Calculated properties

[rev-vdW-DF2//r²SCAN+rVV10] hydrogen-covered Si(001)-(2×1) surface, apart from the reaction site, with one arsenic atom directly underneath that site, reaction Cl* + H* → HCl(g) (recombinative desorption) at the two atoms of one dimer (Si-Cl and Si-H), slab model with a 2.36 nm² lateral cell (remark: r2SCAN+rVV10 missed its lab check on barriers): activation barrier = 1.96 eV, barrier for the back reaction of the adsorbed products = 0.11 eV
[HSE06 on r²SCAN geometries] amorphous InGaZnO4 cooled from the melt at 3 K/ps, O atom (bonded to 2 In, 1 Ga and 1 Zn; 3.84 Å from the defect) at interstitial H (charge -1; as H on metal; nearest metals Zn at 1.6 Å, Zn at 1.8 Å, Ga at 2.8 Å, Ga at 3.0 Å and In at 3.1 Å) (remark: such values missed their lab check; a learned potential made the glass; usually not the lowest form at this charge): electric quadrupole coupling constant C_Q of the O-17 nucleus = -3.13 MHz
[r²SCAN] a-GaZnO (Ga:Zn = 5:1), Ga atom (bonded to 4 O; 3.61 Å from the defect) at an O vacancy holding one H (charge -1; as H on metal; the missing O was bonded to 2 Ga and 2 Zn; nearest metals Ga at 1.4 Å, Ga at 1.7 Å, Ga at 2.1 Å, Ga at 3.0 Å and Ga at 3.6 Å) (remark: not checked against measurements; a learned potential made the glass; metals trap two of the electrons, and in HSE06 such forms are almost never as stable as charge +1; without the cell's charged background, about 0.2 eV higher per unit of positive charge; with the core hole its sign may differ): initial-state contribution to the Ga 1s binding energy shift from the average over Ga atoms in the defect-free film = 0.01 eV, initial-state ΔBE(Ga 1s) vs. the same atom without the defect = -0.01 eV
[harmonic transition-state theory on RPBE//rev-vdW-DF2] the reaction Ru(OH)* → RuO* + H* on Ru/Si-terminated CsCl-type RuSi(110): base-10 logarithm of the forward reaction rate constant in s⁻¹ at 200 °C = -4.2, base-10 logarithm of the forward reaction rate constant in s⁻¹ at 300 °C = -1.4, base-10 logarithm of the forward reaction rate constant in s⁻¹ at 400 °C = 0.6, base-10 logarithm of the per-site reverse rate constant in s⁻¹ at 300 °C and unit coverages = 2.9
[optB88-vdW//r²SCAN+rVV10] bare Cu(111) surface, reaction SiMe3(NHSiMe3) → C6H18NSi2* + H* (by C-H scission; SiMe3(NHSiMe3) = hexamethyldisilazane), 0.88 nm² of surface per supercell (remark: not checked against measurements): ΔE_rxn (separated reactants → adsorbed products) = -0.12 eV
[HSE06 (partly with r²SCAN force constants) + T-matrix and Boltzmann transport] β-carborundum, germanium incorporated on the carbon sublattice (Ge_C), defect density 1e20 cm-3, +2 charge state, 2 unpaired spins, electron-phonon scattering not included (remark: the same calculation in r2SCAN missed its lab check on dopants that give free carriers; leaves out scattering by the defect's spin or reorientation; may not be converged in the phonon mesh; rough, as its electronic state depends on the k-points): κ_lat at room temperature with the defects modeled as pure mass disorder = 246 W m-1 K-1
[rev-vdW-DF2] Si-terminated HfSi(210) slab with SiClI adsorbed (bulk axes b < c < a) (remark: this method missed its lab check): reaction energy of formation from gaseous HCl, SiH4, HI and H2 = -3.08 eV
[PBE0-D3(BJ) on r²SCAN+rVV10 geometries] amorphous SiBCN with 8% H (modelled as Si28B24N54C8H10), reaction Si-C + NH3 → Si-NH2 + H-C of one molecule with one Si-C bond, at one 1.81 Å bond picked as typical, with the attacked Si bonded to 2 N and 2 C, and the leaving C to 2 B and 2 Si at angles of 81°, 104° and 132° to the bond (remark: the same calculation in r2SCAN+rVV10 missed its lab check on reaction energies; the glass is a bond-switching model; other bonds change too; this glass's gap and easiest reactions may be those of defects; the attacked bond doesn't fully break): energy of reaction from the separated gas molecule and glass, negative when energetically favored = 2.72 eV
[r²SCAN+rVV10 with HSE06 band edges] cristobalite-like germanium(IV) selenide (space group I-42d), indium incorporated on the germanium sublattice (In_Ge) (remark: a further charge may be stable; this method missed its lab check): highest thermodynamically stable charge state = 0.00 e, lowest charge state that is stable = -1 e
[ωB97M-V with measured sublimation enthalpies and rev-vdW-DF2's formation energy of the solid] reaction 5 Al(CH3CH(CH2)CH3)3(g) + TiCpCl3(g) → Al3Ti(s) + AlCp(g) + AlCl3(g) + 15 CH3C(CH2)CH3(g) + 15/2 H2(g) (remark: this method missed its lab check): enthalpy of reaction at 298 K = 10.21 eV
[r²SCAN+rVV10] one Mo atom on suspended single-layer 1H-WSe2 containing one W vacancy, adsorption site on approach from below (remark: this method missed its lab check): h above the central plane of the sheet = -2.40 Å
[r²SCAN] a-InZnO (In:Zn = 5:1), In atom (neighbours O at 2.06, 2.07, 2.13 and 2.16 Å; H at 1.83 Å; nearest metal Zn at 3.04 Å; 1.83 Å from the defect) at an O vacancy holding two H (charge 0; as two H on metals; the missing O was bonded to 3 In; nearest metals In at 2.0 Å, In at 2.1 Å, In at 2.3 Å, In at 2.8 Å and In at 3.3 Å) (remark: such values missed their lab check, which had only other elements; a learned potential made the glass): ¹¹⁵In nuclear quadrupole coupling constant (C_Q) = 291 MHz, quadrupolar asymmetry = 0.70